{"compound": "(1 0 1)-oriented TaMo3 surface", "space_group": "P4/nmm", "system": "film 9.2 angstroms in thickness", "method": "r2SCAN+SOC", "density of states within about 0.2 eV of the Fermi energy [states/eV per atom]": 0.763}
{"compound": "KLa2TaO6", "space_group": "C2/m", "system": "neutral O vacancy (site 4 of 4), 40-atom cell, from the pure elements", "method": "MACE-MPA-0+D3(BJ) (machine-learned potential)", "energy of formation [eV]": 6.60}
{"compound": "Ti2V3C4", "space_group": "C2/m", "system": "W substituting for V (5-fold site), 1 in 9", "method": "HSE", "energy of substitution [eV]": 1.14}
{"compound": "NbTeSeI2", "space_group": "C2/m", "system": "2D slab, thickness 1 layer", "method": "r2SCAN+D3(BJ)", "valence band maximum below the vacuum level [eV]": 5.11}